| Compound | Space group | Case | Method | Remark | Result | experiment |
|---|---|---|---|---|---|---|
| B4NP2As | Pmm2 | - | GFN1-xTB (tight binding) | - | lowest Γ-point phonon frequency excluding acoustic modes (imaginary reported as negative) 148.4 1/cm | - |
| Ni2AuIn | P4/mmm | - | PET-OMat-S (machine-learned potential) | - | lowest Γ-point phonon frequency excluding acoustic modes (imaginary reported as negative) 91.96 1/cm | - |
| Zr2N2S | I4/mmm | - | PET-OMAD-S (machine-learned potential) | - | lowest Γ-point phonon frequency excluding acoustic modes (imaginary reported as negative) 43.49 1/cm | - |
| ZnSbSe | Pmn2_1 | - | PBEsol | - | lowest Γ-point phonon frequency excluding acoustic modes (imaginary reported as negative) 34.85 1/cm | - |
| CaMgIn | P4/nmm | - | PBEsol | - | lowest Γ-point phonon frequency excluding acoustic modes (imaginary reported as negative) 70.81 1/cm | - |
| α-PbO2-type GeO2 | - | +1.8% shear strain between [001] and [010] | HSE06 | - | lowest Γ-point phonon frequency excluding acoustic modes (imaginary reported as negative) 196.3 1/cm | - |
| chalcopyrite AgGaTe2 | - | +3% biaxial strain in the (110) plane, other dimensions held | HSE06 | - | lowest Γ-point phonon frequency excluding acoustic modes (imaginary reported as negative) 35.71 1/cm | - |
| ZrSnS2Te2 | P3m1 | -1.5% uniaxial strain along [11-20] | r²SCAN+D3(BJ) | - | lowest Γ-point phonon frequency excluding acoustic modes (imaginary reported as negative) 20.35 1/cm | - |
| RbKCl2 | Fm-3m | - | revPBE0 | - | lowest Γ-point phonon frequency excluding acoustic modes (imaginary reported as negative) 76.66 1/cm | - |
| Sc2S | P4/nmm | - | HSE03 | - | lowest Γ-point phonon frequency excluding acoustic modes (imaginary reported as negative) 118.2 1/cm | - |
| Co3InN | Pm-3m | on the lattice of Co3PdN | PBEsol | - | lowest Γ-point phonon frequency excluding acoustic modes (imaginary reported as negative) 170.4 1/cm | - |
| AlGe2Sb | I-42d | - | r2SCAN | - | lowest Γ-point phonon frequency excluding acoustic modes (imaginary reported as negative) 67.74 1/cm | - |
| ZrIr2Li | P4/mmm | - | PBEsol | - | lowest Γ-point phonon frequency excluding acoustic modes (imaginary reported as negative) 91.82 1/cm; ab-plane electron-phonon resistivity at room temperature 15.72 μΩ cm; e-ph resistivity at room temperature (I ∥ c) 25.15 μΩ cm; electron-phonon mass enhancement parameter λ 0.502; conduction-electron mean free path at room temperature 7.020 nm | - |
| VRh | Cmmm | - | HSE06 | - | lowest Γ-point phonon frequency excluding acoustic modes (imaginary reported as negative) 154.9 1/cm | - |
| WRh | P4/mmm | - | LDA | - | lowest Γ-point phonon frequency excluding acoustic modes (imaginary reported as negative) 142.1 1/cm | - |
| KTlAu4Nb2S8 | Pm | - | r2SCAN | - | lowest Γ-point phonon frequency excluding acoustic modes (imaginary reported as negative) -30.96 1/cm | - |
| Ba3In2O6 | I4/mmm | -1% biaxial strain in the (110) plane | PBEsol | - | lowest Γ-point phonon frequency excluding acoustic modes (imaginary reported as negative) 54.96 1/cm; mean high-frequency relative permittivity 4.803; mean long-wavelength refractive index 2.192 | - |
| K5H4Cl | Immm | - | SOGGA | - | lowest Γ-point phonon frequency excluding acoustic modes (imaginary reported as negative) 44.90 1/cm; mean high-frequency relative permittivity 2.746; mean long-wavelength refractive index 1.657 | - |
| Mn2FeGa | F-43m | - | HSE06 | doubtful | lowest Γ-point phonon frequency excluding acoustic modes (imaginary reported as negative) 141.9 1/cm | - |
| TeSe3O | P1 | -2% biaxial strain in the (010) plane | r2SCAN | - | lowest Γ-point phonon frequency excluding acoustic modes (imaginary reported as negative) 36.24 1/cm | - |
| FePtCu2 | P4mm | - | PBEsol | - | lowest Γ-point phonon frequency excluding acoustic modes (imaginary reported as negative) 111.1 1/cm | - |
| LuGaSe2 | R-3m | - | PET-OMat-S (machine-learned potential) | - | lowest Γ-point phonon frequency excluding acoustic modes (imaginary reported as negative) 55.38 1/cm | - |
| Zr2AuB2 | Cmmm | - | PET-OMAD-S (machine-learned potential) | - | lowest Γ-point phonon frequency excluding acoustic modes (imaginary reported as negative) 94.18 1/cm | - |
| Ga2O3 | R-3 | at 9 GPa | PBEsol | - | lowest Γ-point phonon frequency excluding acoustic modes (imaginary reported as negative) 139.3 1/cm; mean high-frequency relative permittivity 4.155; mean long-wavelength refractive index 2.038 | Ga2O3 (C2/m) at ambient pressure: refractive index = 1.88 (single crystal, at 980 nm, higher of two values); Ga2O3 (β, C2/m) at ambient pressure: electronic permittivity = 3.6 |